First-principles data

transition-state theory on r²SCAN+rVV10 with PBEsol's prefactor predicts that a single S adatom on Ru(10-10) (remark: this method missed its lab check on barriers; the program warned about an electronic state; the slab's magnetism may be an artefact) has a rate per path of hopping in the second easiest direction (25 °C) of 0.32 s⁻¹, a rate per path of hopping in the second easiest direction (100 °C) of 140 s⁻¹, a rate per path of hopping in the second easiest direction (250 °C) of 140000 s⁻¹ and a rate per path of hopping in the second easiest direction (400 °C) of 6.6e+06 s⁻¹.
transition-state theory on PBEsol with r²SCAN+rVV10's prefactor gives a single O adatom on a bare TiO2 anatase (101) slab (remark: the same calculation in r2SCAN+rVV10 missed its lab check on barriers) a rate per path of hopping in the second easiest direction (25 °C) of 3e-11 s⁻¹, a rate per path of hopping in the second easiest direction (100 °C) of 1.7e-06 s⁻¹, a rate per path of hopping in the second easiest direction (250 °C) of 0.45 s⁻¹ and a rate per path of hopping in the second easiest direction (400 °C) of 460 s⁻¹.
transition-state theory on r²SCAN+rVV10 predicts that an adsorbed Sb monomer on clean NiSi(010) (Miller indices referred to the Pnma cell with shortest edge b) (remark: this method missed its lab check on barriers; probably depends on the cell's size; the thin slab distorts; the surface is metastable, as it has a lower form) has a rate per path of hopping in the second easiest direction (25 °C) of 0.22 s⁻¹, a rate per path of hopping in the second easiest direction (100 °C) of 95 s⁻¹, a rate per path of hopping in the second easiest direction (250 °C) of 94000 s⁻¹ and a rate per path of hopping in the second easiest direction (400 °C) of 4.3e+06 s⁻¹.
transition-state theory on r²SCAN+rVV10 predicts that a single Zr adatom on Al(110) (remark: this method missed its lab check on barriers; the adatom is metastable, as it's lower once it enters or rearranges the surface) has a rate per path of hopping in the second easiest direction (25 °C) of 2.1e-26 s⁻¹, a rate per path of hopping in the second easiest direction (100 °C) of 1e-18 s⁻¹, a rate per path of hopping in the second easiest direction (250 °C) of 5.7e-10 s⁻¹ and a rate per path of hopping in the second easiest direction (400 °C) of 4.1e-05 s⁻¹.
transition-state theory on HSE06//r²SCAN+rVV10 with r²SCAN+rVV10's prefactor gives a single Mn adatom on bare wurtzite ZnO(10-10) (remark: the same calculation in r2SCAN+rVV10 missed its lab check on barriers; the adatom is metastable, as it's lower once it enters or rearranges the surface) a rate per path of hopping in the second easiest direction (25 °C) of 2.8e-10 s⁻¹, a rate per path of hopping in the second easiest direction (100 °C) of 1.1e-05 s⁻¹, a rate per path of hopping in the second easiest direction (250 °C) of 1.8 s⁻¹ and a rate per path of hopping in the second easiest direction (400 °C) of 1400 s⁻¹.
transition-state theory on PBEsol with r²SCAN+rVV10's prefactor gives a single Zr adatom on uncoated AlN(10-10) (remark: the same calculation in r2SCAN+rVV10 missed its lab check on barriers) a rate per path of hopping in the second easiest direction (25 °C) of 1e-42 s⁻¹, a rate per path of hopping in the second easiest direction (100 °C) of 1.3e-31 s⁻¹, a rate per path of hopping in the second easiest direction (250 °C) of 5.7e-19 s⁻¹ and a rate per path of hopping in the second easiest direction (400 °C) of 5.9e-12 s⁻¹.